First-principles data

Within DD-RSH-CAM, a Se substitutional on S (site 2 of 2) in Sc3InS6 in R3 (1-in-24 replacement) is found to have a theoretical width of the largest electronic gap close to E_F of 2.716 eV and a theoretical highest occupied to lowest unoccupied eigenvalue gap of 2.716 eV. Within LDA, AgCu2PS4 in Pmn21 is found to have a theoretical width of the largest electronic gap close to E_F of 1.031 eV and a theoretical highest occupied to lowest unoccupied eigenvalue gap of 1.031 eV. A neutral C vacancy in KAg3CdC6N6 in P312 (34-atom simulation cell) was studied in PBE0, where its theoretical width of the largest electronic gap close to E_F equals 3.906 eV, its theoretical highest occupied to lowest unoccupied eigenvalue gap equals 3.906 eV, its total magnetic moment per cell equals 2 μB and its largest local magnetic moment (spin contribution) equals 1.245 μB. Within HSE06, Pb2CdSSe2 in Imm2 is found to have a theoretical width of the largest electronic gap close to E_F of 0.902 eV and a theoretical highest occupied to lowest unoccupied eigenvalue gap of 0.902 eV. Within PBEsol, Ag3CuF8 in R-3m is found to have a theoretical width of the largest electronic gap close to E_F of 2.053 eV. Within HSE06, Al substituting for Hg (site 2 of 2) in CdHgZnSe3 in P1 (1 in 4) is found to have a theoretical width of the largest electronic gap close to E_F of 1.081 eV and a theoretical highest occupied to lowest unoccupied eigenvalue gap of 0.000 eV. A neutral Sn-on-S antisite (site 7 of 8) in HfSn2PtS8 in P3m1 (36-atom cell) was studied in HISS, where its theoretical width of the largest electronic gap close to E_F equals 0.536 eV and its theoretical highest occupied to lowest unoccupied eigenvalue gap equals 0.532 eV. Within evGW@r²SCAN, a neutral Te vacancy in Ca4Te3Se in Pm-3m (32-atom cell) (remark: doubtful) is found to have a theoretical width of the largest electronic gap close to E_F of 1.890 eV. Within HSE06, a Cs substitutional on Ba in BaTiO3 in P21/m (1-in-6 replacement) is found to have a theoretical width of the largest electronic gap close to E_F of 2.957 eV, a theoretical highest occupied to lowest unoccupied eigenvalue gap of 2.440 eV, a total magnetic moment per cell of 1 μB and a largest local magnetic moment (spin contribution) of 0.638 μB. Measurements on BaTiO3 (P4mm) find a band gap of 3.2 eV (undoped). Within HSE06, B4P2AsSb in Pmm2 is found to have a theoretical width of the largest electronic gap close to E_F of 1.301 eV and a theoretical highest occupied to lowest unoccupied eigenvalue gap of 1.301 eV. Within DSH, a neutral B vacancy in LiCa4B3N6 in Im-3m (28-atom simulation cell) (remark: doubtful: the run may have ended in a false, metastable or unconverged electronic or spin state) is found to have a theoretical width of the largest electronic gap close to E_F of 1.839 eV, a theoretical highest occupied to lowest unoccupied eigenvalue gap of 0.000 eV and a largest local magnetic moment (spin contribution) of 0.409 μB. CdSn3Zn2O6 in Pm was studied in optB88-vdW, where its theoretical width of the largest electronic gap close to E_F equals 0.280 eV and its theoretical highest occupied to lowest unoccupied eigenvalue gap equals 0.280 eV. Pb substituting for Si (next to 4 Si) in SiSn in I-4 (1 in 15) was studied in HSE12, where its theoretical width of the largest electronic gap close to E_F equals 1.098 eV and its theoretical highest occupied to lowest unoccupied eigenvalue gap equals 1.098 eV. Within HSE06, a Ni substitutional on W (site 2 of 2) in monoclinic WO3 in P21/c (1-in-8 replacement) (remark: doubtful: the cell isn't fully relaxed) is found to have a theoretical width of the largest electronic gap close to E_F of 1.630 eV, a theoretical highest occupied to lowest unoccupied eigenvalue gap of 1.630 eV, a total magnetic moment per cell of 2 μB and a largest local magnetic moment (spin contribution) of 0.954 μB. In the lab, WO3 (P21/c) shows a band gap of 2.8 eV (n-type). CuN3C3H4Cl in P-1 was studied in HSE06+D3(BJ), where its theoretical width of the largest electronic gap close to E_F equals 3.838 eV and its theoretical highest occupied to lowest unoccupied eigenvalue gap equals 3.838 eV. Within HSE12, a neutral Se vacancy (next to 1 Hf and 2 Zr) in a sheet of Hf2ZrS4Se2 (27-atom simulation cell) is found to have a theoretical width of the largest electronic gap close to E_F of 1.547 eV and a largest local magnetic moment (spin contribution) of 0.442 μB.